formula & symmetry & case & expt. & method & enthalpy of formation [eV atom⁻¹] \\
\hline
PtLa & #63 & spin-unpolarized & PtLa (Cmcm): formation enthalpy = -199 kJ/mol, or -1.03 eV/atom (298 K, high temperature calorimetry) & DFT-r2SCAN & -1.27 \\
Sn₃FeZr₂Hf₃ & #193 & - & - & DFT-r2SCAN & -0.44 \\